Computed values

a learned potential, on slabs that it relaxed and DFT didn't gives monoclinic RhGeTe4 (C2/m, no. 12) a mean surface energy of the equilibrium shape, from slabs that a learned potential relaxed and DFT didn't of 0.50 J/m², a share of the equilibrium shape on its main form of face, from slabs that a learned potential relaxed and DFT didn't of 40 %, a flatness of the equilibrium shape, from slabs that a learned potential relaxed and DFT didn't of 2.02, an elongation of the equilibrium shape, from slabs that a learned potential relaxed and DFT didn't of 1.08 and a sphericity of the equilibrium shape, from slabs that a learned potential relaxed and DFT didn't of 0.84. a learned potential, on slabs that it relaxed and DFT didn't gives tetragonal AgAl3As2Te2 (P-4m2, no. 115) a mean surface energy of the equilibrium shape, from slabs that a learned potential relaxed and DFT didn't of 0.66 J/m², a share of the equilibrium shape on its main form of face, from slabs that a learned potential relaxed and DFT didn't of 38 %, a flatness of the equilibrium shape, from slabs that a learned potential relaxed and DFT didn't of 1.57, an elongation of the equilibrium shape, from slabs that a learned potential relaxed and DFT didn't of 1 and a sphericity of the equilibrium shape, from slabs that a learned potential relaxed and DFT didn't of 0.89.